Calculated properties

MgZn4O5 (space group R3m) / rigid-ion Morse (force field) / B_0 145 GPa
Li2WO4 (space group Fd-3m) / GGA-PBE / electron effective mass m* 2.67 m_0